Q: What does HSE06 hybrid DFT give for In2PSb (space group Cm)?
A: The V/N is 30.0 A^3/atom.

Task: estimate the DFT-LDA result for Zn2MgS3 (space group P3m1) (-0.5% biaxial strain parallel to (0001)).
Answer: V/N 19.5 A^3/atom

Task: estimate the BEEF-vdW result for ZnFeMn2 (space group P4/mmm).
Answer: V/N 12.4 A^3/atom

Task: estimate the AM05 result for LaAlCl6 (space group Fm-3m).
Answer: V/N 33.0 A^3/atom

Q: What does PET-OMAD-S (machine-learned potential) give for MgCd3Se4 (space group P-43m)?
A: The V/N is 27.6 A^3/atom.

Task: estimate the HSE06 hybrid DFT result for CuCaP (space group P63/mmc).
Answer: V/N 18.6 A^3/atom

Q: What does HSE06 hybrid DFT give for Mo8NbTa (space group Cmmm) (+2% biaxial strain parallel to (001))?
A: The V/N is 16.2 A^3/atom.

Task: estimate the SevenNet-0 (machine-learned potential) result for Mg2Cd2SSe3 (space group P3m1).
Answer: V/N 27.6 A^3/atom

Q: What does LAK give for Al3NPAs (space group Imm2) (+1% uniaxial strain along [010])?
A: The V/N is 17.5 A^3/atom.

Q: What does SevenNet-0 (machine-learned potential) give for Rb4OSe (space group P4/mmm)?
A: The V/N is 36.1 A^3/atom.

Task: estimate the DFT (PBEsol) result for AgLuSSe (space group R-3m) (-3% biaxial strain parallel to (11-20)).
Answer: V/N 21.2 A^3/atom

Q: What does r2SCAN meta-GGA give for GaIn4P3Sb2 (space group R3m) (+1.6% biaxial strain parallel to (11-20))?
A: The V/N is 28.8 A^3/atom.